r2SCAN meta-GGA predicts that SrAl2As2O7 (R32) (at 300 K) has a frequency below which heat is carried in 100 nm grains (50%) of 70 cm-1 and a frequency below which heat is carried in 100 nm grains (90%) of 197 cm-1.
r2SCAN meta-GGA gives Rh₂Ba₃O₉ (R3̄c) (at a temperature of 300 K) a cubic forces at classical thermal displacements percent of harmonic of 17, a four phonon percent of heat carrying phonons scattering of 10 and a tunnelling percent of conductivity of 10.
r2SCAN meta-GGA predicts that MoIn₆O₁₂ (R3̄) has a vibrational free energy (50 K) of 61 meV/atom, a vibrational free energy (100 K) of 59 meV/atom, a vibrational free energy (200 K) of 49 meV/atom, a vibrational free energy (298 K) of 30 meV/atom, a vibrational free energy (600 K) of -63 meV/atom and a vibrational free energy (1000 K) of -242 meV/atom.
r2SCAN meta-GGA gives TlP5 (Pmc21) a formation energy of -0.1 eV/atom.